Calculated properties

## α-cristobalite SiO2(101) with a single-silanol density of 4.9 nm⁻², band of the O-H stretch of hydrogen-bonded OH bonded to Si (the lower in wavenumber of 2 such; one mode per cell) at the reacting site after the step O-SiH2I* + H2O → O-SiH2(OH)* + HI (earlier: SiH2I2 binds at O-H and loses I as HI), 1.6 nm² cell
PBEsol results
remark: the product may have lower forms
mean bond length ⟨r⟩ of the stretching bonds: 1.001 Å